DFT results

compound  space group  theory  result
YAlN2  P3m1  mBJ  average electron effective mass 0.32 m_0
Ba2BiTaO6  I4/m  LDA  V/N 15 Å^3/atom